First-principles data

When the point defect V_{Ge}⁰ (next to 2 Co and 4 Fe) in Fe₅CoGe₆ [P2/m] (supercell of 24 atoms) is calculated with DFT-r2SCAN, the N(E) within ~0.4 eV of EF is 0.592 states/eV per atom, the spin polarization near the Fermi level is -16.70 %, the M_tot per cell is 24.11 Bohr magnetons and the largest atomic spin magnetic moment is 2.475 Bohr magnetons. We ran r²SCAN+D3(BJ)-ATM on a neutral Ca vacancy (next to 6 Ca, 2 Sn and 6 Zn) in Ca6Zn5Sn [Immm] (24-atom cell) and found that its N(E) within ~0.4 eV of EF is 0.551 states/eV per atom. When the point defect V_{Ti}⁰ in TiCu₅ [F-43m] (supercell of 24 atoms) is calculated with DFT-PBEsol (remark: doubtful: the average over energy may be far from the value at the Fermi level itself, and can even change the other way), the N(E) within ~0.4 eV of EF is 0.591 states/eV per atom. When the point defect Se_{N} in Zr₃TiN [R-3m] (site fraction 1/7) is calculated with DFT-HSE06, the N(E) within ~0.4 eV of EF is 0.637 states/eV per atom. When Hf₄ZnSnN₂ [P-6m2] is calculated with DFT-r2SCAN, the N(E) within ~0.4 eV of EF is 0.331 states/eV per atom. When Cd substituting for Ti in TiCoSi [P-62m] (1 in 9) is calculated with DFT-PBEsol (remark: doubtful: the average over energy may be far from the value at the Fermi level itself, and can even change the other way), the N(E) within ~0.4 eV of EF is 0.722 states/eV per atom. When the point defect Zn_{Ni} in ScNi₂ [Fd-3m] (doped with 25% zinc) is calculated with vdW-DF-cx, the N(E) within ~0.4 eV of EF is 0.679 states/eV per atom. We ran r²SCAN+D3(BJ) on S substituting for O (next to 2 Mg and 2 V) in MgV2O4 [Imma] (1 in 16) and found that its N(E) within ~0.4 eV of EF is 0.238 states/eV per atom, its spin polarization near the Fermi level is 99.98 %, its M_tot per cell is 16 Bohr magnetons and its largest atomic spin magnetic moment is 1.788 Bohr magnetons. When the point defect Ag_{Au}⁰ in Au₃Ag₇Sn [P3m1] (supercell of 33 atoms) is calculated with DFT-r2SCAN, the N(E) within ~0.4 eV of EF is 0.277 states/eV per atom. We ran DFT-HSE06 on the point defect Fe_{Pd} in Pd₂In₃ [P-3m1] (site fraction 1/12) (remark: doubtful) and found that its N(E) within ~0.4 eV of EF is 0.252 states/eV per atom. We ran mBEEF on the point defect Zn_{Pt} in WPt₄ [C2/m] (site fraction 1/24) and found that its N(E) within ~0.4 eV of EF is 0.702 states/eV per atom. We ran DFT-PBEsol on the point defect Ag_{Pd} (14-fold site) in Sc₄IrPd₃ [P4/mmm] (site fraction 1/12) and found that its N(E) within ~0.4 eV of EF is 0.688 states/eV per atom. We ran OFR2 on the point defect Au_{Zn} (next to 4 Ca and 4 Sr) in SrCa₃Zn₂ [P4mm] (site fraction 1/8) and found that its N(E) within ~0.4 eV of EF is 0.830 states/eV per atom. When hP12-tungsten diboride is calculated with DFT-r2SCAN, the N(E) within ~0.4 eV of EF is 0.251 states/eV per atom. We ran BLYP on YTi2Rh2 [I4/mmm] and found that its N(E) within ~0.4 eV of EF is 0.925 states/eV per atom. When VWC₂ [P4/mmm] is calculated with rMS-RPBEl, the N(E) within ~0.4 eV of EF is 0.548 states/eV per atom. When the point defect As_{Se} (site 3 of 4) in Hf₃TiSe₈ [P2/m] (doped with 12.5% arsenic) is calculated with r²SCAN+D3(BJ)-ATM, the N(E) within ~0.4 eV of EF is 0.241 states/eV per atom. We ran OFR2 on the point defect Na_{Ta} in Ta₂Co [I4/mcm] (site fraction 1/16) and found that its N(E) within ~0.4 eV of EF is 0.966 states/eV per atom. When protactinium diphosphide [P4/nmm] is calculated with HSE12s, the N(E) within ~0.4 eV of EF is 0.360 states/eV per atom. When the point defect Cd_{Au} in CaAu₂In [Fm-3m] (site fraction 1/16) is calculated with rMS-RPBEl, the N(E) within ~0.4 eV of EF is 0.358 states/eV per atom. We ran DFT-r2SCAN on CaLa₃Te₄ [P6₃/mmc] and found that its N(E) within ~0.4 eV of EF is 0.571 states/eV per atom. When a neutral Si vacancy in Co3Al3Si [R-3m] (28-atom cell) is calculated with DFT-HSE06, the N(E) within ~0.4 eV of EF is 0.263 states/eV per atom, the spin polarization near the Fermi level is 20.74 %, the M_tot per cell is 5.184 Bohr magnetons and the largest atomic spin magnetic moment is 0.666 Bohr magnetons. We ran DFT-r2SCAN on the point defect V_{Zn}⁰ in Cu₄ZnAl₃ [Pmma] (supercell of 32 atoms) and found that its N(E) within ~0.4 eV of EF is 0.206 states/eV per atom. We ran r²SCAN+D3(BJ)-ATM on Ta₂Pt₃S₂Se₈ [C2/m] and found that its N(E) within ~0.4 eV of EF is 0.281 states/eV per atom. We ran OFR2 on MgNi₄As₂ [P4₂/mnm] and found that its N(E) within ~0.4 eV of EF is 0.621 states/eV per atom. We ran HSE06+D3(BJ) on the point defect Lu_{Nb} (site 2 of 2) in niobium diselenide [P6₃/mmc] (site fraction 1/12) and found that its N(E) within ~0.4 eV of EF is 0.488 states/eV per atom. We ran DFT-r2SCAN on the point defect V_{Ti}⁰ in Al₄Ti₂C₅ [R-3m] (supercell of 33 atoms) and found that its N(E) within ~0.4 eV of EF is 0.316 states/eV per atom. When the point defect V_{N}⁰ in Sc₃GaN [Pm-3m] (supercell of 35 atoms) is calculated with HISS, the N(E) within ~0.4 eV of EF is 0.506 states/eV per atom. When the point defect Cd_{Ga} in Co₅Ni₂Ga [Amm2] (site fraction 1/4) is calculated with DFT-r2SCAN, the N(E) within ~0.4 eV of EF is 0.799 states/eV per atom, the spin polarization near the Fermi level is -61.44 %, the M_tot per cell is 39.52 Bohr magnetons and the largest atomic spin magnetic moment is 1.979 Bohr magnetons. We ran r²SCAN-L on the point defect Pb_{Zr} in ZrTi₂TaN₄ [P2/m] (site fraction 1/4) and found that its N(E) within ~0.4 eV of EF is 0.426 states/eV per atom. When As substituting for Ge (6-fold site) in CuMn2Ge2 [P2/c] (1 in 12) is calculated with DFT-r2SCAN, the N(E) within ~0.4 eV of EF is 0.449 states/eV per atom, the spin polarization near the Fermi level is -4.95 %, the M_tot per cell is 31.34 Bohr magnetons and the largest atomic spin magnetic moment is 3.172 Bohr magnetons. When Sn substituting for As in MgRuAs [Pnma] (1 in 8) is calculated with LAK, the N(E) within ~0.4 eV of EF is 0.396 states/eV per atom.